DFT results

We ran AFQMC on cohesion (against r2SCAN) on indium(II) sulfide in Pnnm and found that its change in cohesive energy on going from DFT to auxiliary-field QMC is 0.12 eV per atom.
We ran AFQMC on cohesion (against r2SCAN) on sodium indate in R-3m and found that its change in cohesive energy on going from DFT to auxiliary-field QMC is 0.06 eV per atom.
We ran AFQMC on cohesion (against r2SCAN) on Cs2Ca2TeO6 in C2/m and found that its change in cohesive energy on going from DFT to auxiliary-field QMC is -0.06 eV per atom.
When K2HgSe2 in I4/mmm is calculated with AFQMC on cohesion (against r2SCAN), the change in cohesive energy on going from DFT to auxiliary-field QMC is 0.01 eV per atom.